Hg$_{3}$Zn$_{3}$STe$_{5}$ [P3m1] by Stillinger-Weber (force field) → polycrystalline shear modulus in the Voigt-Reuss-Hill approximation 16.20 GPa, Young's modulus (Voigt–Reuss–Hill average) 43.73 GPa, elastic constant C$_{11}$ 66.67 GPa, elastic constant C$_{12}$ 37.87 GPa, elastic constant C$_{13}$ 36.70 GPa, elastic constant C$_{33}$ 81.35 GPa
Mo2SeTe3 [P3m1] by DFT (LDA) (remark: doubtful: it includes the strain energy of another functional's geometry) → E$_{form}$ -0.3 eV/atom
ScGaZnO$_{4}$ [R3m] by DFT-PBE → average volume per atom 12 A^3/atom
CsLaTi$_{2}$Se$_{6}$ [P$\bar{6}$m2] by DFT (LDA) (remark: doubtful: it includes the strain energy of another functional's geometry) → E$_{form}$ -1.3 eV/atom
Ga$_{3}$As$_{2}$Sb [Imm2] by DFT-PBEsol → lattice parameter along the a axis 4.130 Å, lattice parameter b 12.37 Å, lattice constant c 5.819 Å, mass per unit volume 5.372 g/cm3, average nearest-neighbor distance 2.490 Å, minimum distance from Sb to its nearest neighbors 2.605 Å
YPb$_{2}$BiO$_{6}$ [Fm$\bar{3}$m] by SevenNet-l3i5 (machine-learned potential) → average volume per atom 16 A^3/atom
strontium ruthenium tin oxide Sr2RuSnO6 [P4/mcc] by DFT-PBE → net magnetic moment μ 0.2 μB per atom
Pb$_{2}$ZrTiO$_{6}$ (lead zirconate titanate 50/50) [I4/m], -1% biaxial strain in the (110) plane by DFT-PBEsol → average volume per atom 13 A^3/atom
Fe$_{5}$Ni$_{3}$ [C222], +1% biaxial strain in the (001) plane by DFT-PBEsol → computed E$_{gap}$ 0.0 eV
Cu$_{2}$InGaO$_{4}$ [P$\bar{3}$m1] by GW (G₀W₀@PBEsol) → computed E$_{gap}$ 1.4 eV
Li$_{2}$TaNbO$_{6}$ [R3], -1% uniaxial strain along [0001] by HSE06@PBE → computed E$_{gap}$ 5.5 eV
Fe$_{3}$Co [Cmmm], -3% uniaxial strain along [010] by DFT-PBE → lattice parameter along the a axis 2.882 Å, lattice parameter b 3.908 Å, lattice constant c 8.064 Å, mass per unit volume 8.280 g/cm3, average nearest-neighbor distance 2.428 Å, minimum distance from Fe to its nearest neighbors 2.428 Å
GeC (germanium carbide) [P3m1] by GW (G₀W₀@PBEsol) → computed direct gap E$_{g}$,dir 4.156 eV
alpha-LiFeO2-type lithium indate, -2.4% biaxial strain in the (001) plane by PET-OMat-S (machine-learned potential) → average volume per atom 11 A^3/atom
YAgOSe [R3m] by DFT-PBEsol (remark: doubtful: the gap is so narrow that the bands may be crossed or inverted) → computed E$_{gap}$ 0.0 eV
I-aurous bromide [I4$_{1}$/amd] by PBEsol0 → computed E$_{gap}$ 2.5 eV
HfTiVTe6 [P3m1], on the lattice of HfZrVTe6 by PBE+D3(BJ) → average nearest-neighbor distance 2.784 Å, Ti-site bond length averaged over the 6 nearest neighbours 2.769 Å
LiAgO [C2/c], at 2.5 GPa by SevenNet-0+D3(BJ) (machine-learned potential) → average volume per atom 13 A^3/atom
Cd$_{3}$ZnSe$_{4}$ [Cm], +1% biaxial strain in the (010) plane by HSE06@PBE → computed E$_{gap}$ 1.5 eV
TaZr$_{2}$NbSi$_{4}$ [Pmmm] by DFT-PBEsol → E$_{form}$ -0.5 eV/atom
Ti3Nb2WN6 [Cmmm] by PET-OMat-S (machine-learned potential) → polycrystalline shear modulus in the Voigt-Reuss-Hill approximation 99.51 GPa, Young's modulus (Voigt–Reuss–Hill average) 266.4 GPa
wurtzite BeS [P63mc] by DFT (r2SCAN) → computed E$_{gap}$ 4.1 eV [measured: BeS (F-43m): band gap 5.5 eV]
TiNbGa$_{2}$ [Pmmm], -1.5% biaxial strain in the (001) plane by SCAN → average volume per atom 15 A^3/atom
TiRu3O8 [Immm], +1.6% biaxial strain in the (001) plane by DFT-PBE → average volume per atom 11 A^3/atom